Formula; Symmetry; System; Functional; Remark; Result
PbCd3S4; Cm; (010) face, 4.2 Å film; HSE06 hybrid DFT; -; electron affinity 2.87 eV
Ruddlesden-Popper Ba2SnO4; -; Sc atom occupying a Ba lattice site, 1 in 10; r2SCAN meta-GGA; -; "lattice constant a 4.175 Å; lattice constant c 13.25 Å; mean distance from the doped site to its 9 nearest neighbours 2.656 Å; change in volume per atom 0.307 %"
Sc5Se4; I4/m; neutral vacancy on the Se sublattice, 27-atom cell, Sc-rich; HSE06 hybrid DFT; doubtful: it includes the strain energy of another functional's geometry; defect formation energy 1.37 eV
Ta4Pt5Zn; P4/mmm; Pd atom occupying a Pt lattice site (site 1 of 3), 20% Pd; r2SCAN meta-GGA; -; density of states within about 0.4 eV of the Fermi level 0.504 states/eV per atom
Si; P2221; neutral Si vacancy (site 3 of 7), 72-atom cell, from the pure elements; r2SCAN meta-GGA; -; defect formation energy 3.89 eV
Sr2Cu2HfSe5; C2/m; Co atom occupying a Cu lattice site, 25% Co; r2SCAN meta-GGA; -; "net spin moment of the cell 2 μB; largest spin moment on one atom 1.921 μB"
MgHgTe2; Pmn21; (100) surface, 4.6 Å film; SCAN+rVV10; doubtful: it includes the strain energy of another functional's geometry; surface energy 0.29 J/m²
SnZnTe2; P63mc; nanosheet, 3 layers; PBEsol+D3(BJ); -; cleavage energy 0.73 J/m²
Au7In6Sb2; P-3m1; (0001) surface, 18.7 Å film; HSE06 hybrid DFT; doubtful; density of states within about 0.2 eV of the Fermi level 0.348 states/eV per atom
Sc3As2; Pnma; (010) face, 5.8 Å film; HSE06 hybrid DFT; doubtful: it includes the strain energy of another functional's geometry; surface energy 1.53 J/m²
MgSc2Au4In; R-3m; neutral In-on-Au antisite (next to 6 Au, 1 In, 3 Mg and 4 Sc), 32-atom cell, from the pure elements; DFT (PBEsol); -; defect formation energy 0.76 eV
Ta2NbW5; I4/mmm; (100) face, 6.8 Å film; r2SCAN meta-GGA; -; "mean distance to the nearest neighbour 2.731 Å; distance between the film's outermost nuclei 4.546 Å; shortest distance between two atoms 2.692 Å"
MgCd2Zn2O5; Cm; -; r2SCAN meta-GGA; -; "lattice constant a 11.11 Å; lattice constant b 3.337 Å; lattice constant c 8.291 Å"
Li2ZrO3; Cmmm; (100) surface, 6.3 Å film; r2SCAN meta-GGA; -; ionization potential 4.56 eV
Ga5AlP5As; P3m1; Sn atom occupying a P lattice site (site 1 of 5), 1 in 15; DFT (PBEsol); -; substitution energy 1.90 eV
Y3Pt2PdIn2Sn; Amm2; (010) surface, 19.9 Å film; r2SCAN meta-GGA; -; "mean distance to the nearest neighbour 2.837 Å; distance between the film's outermost nuclei 18.26 Å; shortest distance between two atoms 2.724 Å"
TaV2Ge6; C222; -; HSE06 hybrid DFT; doubtful: it includes the strain energy of another functional's geometry; energy of formation -0.20 eV per atom
Sc3Co8Sn; P3m1; Fe atom occupying a Co lattice site (site 1 of 4), 1 in 24; MACE-MPA-0 (machine-learned potential); -; substitution energy 0.03 eV
La2PtPd2; Immm; (001) face, 12.1 Å film; HSEsol; doubtful: it includes the strain energy of another functional's geometry; surface energy 1.53 J/m²
CrMoAs2; Pmc21; (010) face, 18.7 Å film; v2-sregTM; -; work function 3.51 eV
Ni8Cu; I4/mmm; (110) surface, 20.8 Å film; SOGGA; -; net moment 0.54 μB per atom
Fr2ScAgCl6; Fm-3m; -; PET-MAD-S 1.6+D3(BJ) (machine-learned potential); -; "shear modulus (Hill average) 16.22 GPa; Young's modulus (Hill average) 41.34 GPa; elastic constant C11 56.86 GPa; elastic constant C12 17.41 GPa; elastic constant C44 14.23 GPa; Poisson's ratio (Hill average) 0.275"
GeSiCSn; Pmm2; (010) face, 16.9 Å film; BEEF-vdW; -; calculated band gap 0.00 eV
Rb2ZrCl4Br2; C2/m; -; r2SCAN meta-GGA; -; "lattice constant a 12.85 Å; lattice constant b 7.326 Å; lattice constant c 7.366 Å"